formula; space group; functional; hole mass (harmonic mean over directions) [m_e]
monoclinic AgInZrSe3; P2_1/m; MGGAC; 0.431